DFT results

formula & space group & system & expt. & method & remark & result \\
\hline
ordered MgSn$_{0.5}$Ge$_{0.5}$N$_2$ & Pc, no. 7 & temperature: 900, bands: hse06, carriers: electrons, doping: 19 & - & AMSET without the carriers' screening of phonons (r²SCAN's bands fitted to HSE06's, with spin-orbit coupling) & - & electron mobility at 900 K (AMSET) 49 cm²/Vs; second-best-axis μ$_n$ at 900 K computed with AMSET 50 cm²/Vs; relative contribution of polar optical phonons to electron scattering in the pure crystal at 900 K 93 %; polar optical phonon scattering rate of electrons in the pure crystal at 900 K 123.8 per ps; electron drift mobility μ computed using AMSET at a carrier density of 10¹⁹ cm⁻³ and 900 K 38 cm²/Vs; AMSET n-type conductivity at 900 K for n = 10¹⁹ cm⁻³ 60 S/cm \\
BeMo$_2$B(1 1 1) slab & Amm2, no. 38 & - & - & r2SCAN & - & surface formation energy 3.18 J m⁻² \\
SnAg$_2$Cl$_6$ & R-3, no. 148 & - & - & perturbation theory (r²SCAN) & - & ε$_{inf}$ specified in the AMSET settings 3.6 \\
Tm$_2$Te$_4$O$_{11}$ & C2/c, no. 15 & - & - & r²SCANh, of the electrons alone, at long wavelengths & - & n$_{max}$ − n$_{min}$ 0.272; optical refractive index 2.059 \\
IrScSb & F-43m, no. 216 & - & - & r2SCAN & - & formation energy per atom -0.97 eV per atom \\
Ag2ZnSiTe4 & I-4 & temperature: 600, bands: hse06, carriers: holes, doping: 19 & - & derived from AMSET without the carriers' screening of phonons (r²SCAN's bands fitted to HSE06's, with spin-orbit coupling), and from the phonons' Boltzmann equation (r²SCAN+rVV10) & - & peak p-type ZT at 600 K with the lattice thermal conductivity scaled from 300 K 1.03 \\
InSiS3 & P-31m & gap: HSE06, wavelength: 589, thickness: 500 & - & r²SCAN with independent particles and HSE06's gap & - & polarization-dependent absorption edge shift 0.00 eV; α at λ = 589 nm 0.00 per μm; theoretical maximum solar cell efficiency for a film 500 nm thick 3.8 %; ion-clamped dielectric constant within the independent-particle approximation (IPA) 5.46; Abbe no. 11.4 \\
Ga$_9$Cu$_2$Y$_3$(1 3 0) slab & Immm, no. 71 & - & - & r2SCAN & - & work function φ 4.07 eV \\
rhombohedral SmOF & - & - & - & HSE06 & 4f levels left out & computed band gap 6.24 eV \\
PaC & Fm-3m, no. 225 & - & - & r2SCAN & - & computed band gap 0.00 eV \\
Ti3P-type Nb$_3$Si & - & - & density 7.53 g/cm³ (Ti3P type) & r2SCAN & - & calculated density 7.49 g/cm^3; formation energy with respect to competing phases 11 meV per atom; cohesive energy 6.47 eV per atom; Fermi-level density of states 0.60 per eV per atom \\
TiHfN & P3m1, no. 156 & - & - & r2SCAN & the magnetic order is undecided & maximum local magnetic moment 0.10 Bohr magnetons; magnetization 0.07 T; magnitude of the spin polarization at the Fermi level 20 %; E(lowest non-FM order) − E(FM) 0.0 meV per magnetic atom \\
Ga$_3$LiP$_2$Se$_2$ & Fmm2, no. 42 & - & - & r2SCAN & - & computed smallest valence-to-conduction band separation at the same k-point 1.48 eV \\
Y4N3 & R-3m & (0001) surface & - & r²SCAN+rVV10 & - & surface formation energy 1.42 J m⁻² \\
SnIn$_2$Se & I-42d, no. 122 & - & - & Boltzmann equation in r²SCAN+rVV10 & - & ratio of coherence conductivity κ$_c$ to total lattice thermal conductivity κ$_L$ at 300 K (BTE with the r2SCAN functional) 2.81 %; average frequency-normalised phonon linewidth at 300 K (Boltzmann transport, r2SCAN) 2.10 % \\
Al$_2$InN$_3$ & Cmc2$_1$, no. 36 & - & - & PBEsol & - & highest longitudinal piezoelectric stress constant 1.49 C/m2; maximum longitudinal piezoelectric coefficient d$_{33}$ 6.6 pC/N; largest g$_{33}$ over all crystal orientations 56.8 mV m/N; max. piezoelectric shear coefficient d$_{shear}$ 8.4 pC/N; hydrostatic piezoelectric strain constant 0.6 pC/N; maximum thickness-mode coupling k_t² for longitudinal bulk acoustic waves 6.4 % \\
Heusler SnMnRh$_2$(3 3 1) slab & - & - & - & r2SCAN & - & work function φ 4.32 eV \\
forsterite (Mg$_2$SiO$_4$) & - & - & band gap 8.4 eV (forsterite, single crystal) & evGW0 from r²SCAN & - & smallest direct gap from eigenvalue self-consistent GW0 8.75 eV \\
Ni7B3 & P63mc & wavelength: 633, thickness: 10 & - & r2SCAN & - & b* 7; chroma 7; integrated solar absorptance A$_{sol}$ of an optically flat surface 39 %; visible light transmission (VLT) at 10 nm film thickness 29 %; hyperbolic bandwidth 0.00 eV; reflectivity difference ΔR between polarisations at λ = 633 nm 3 points \\
AlPrSi(1 1 2) slab & I4$_1$md, no. 109 & - & - & r²SCAN+rVV10 & - & surface formation energy 1.28 J m⁻² \\
Y$_2$N & R-3m, no. 166 & - & - & r2SCAN & - & formation energy per atom -1.23 eV per atom \\
wurtzite CdS & - & - & thermal conductivity 15.9 W/(m K) (287 K) & Boltzmann equation in r²SCAN+rVV10 & - & ratio of coherence conductivity κ$_c$ to total lattice thermal conductivity κ$_L$ at 300 K (BTE with the r2SCAN functional) 0.43 %; max-to-min anisotropy ratio of the phonon thermal conductivity at 300 K from r²SCAN BTE calculations 1.08; lattice thermal conductivity along the least conductive direction at 300 K (BTE, r2SCAN) 10.03 W/mK; average frequency-normalised phonon linewidth at 300 K (Boltzmann transport, r2SCAN) 0.89 %; κ$_l$,avg (300 K, phonon BTE, r2SCAN) 10.29 W/mK \\
MgNa$_6$Br$_8$ & Fm-3m, no. 225 & - & - & HSE06 & - & computed smallest valence-to-conduction band separation at the same k-point 5.48 eV; computed E$_g$ (with SOC) 5.29 eV \\
Mn$_2$Cu$_3$Sr$_4$O$_4$S$_4$ & Ibam, no. 72 & - & - & PBEsol+DMFT at 600 K & - & relative change in resistivity for a tenfold reduction in the assumed scattering rate 6 %; electronic thermal conductivity κ$_e$ in the paramagnetic state at 600 K from DMFT 0.7 W/mK; paramagnetic-state power factor at 600 K from dynamical mean-field theory 0.0 μW/(cm K²) \\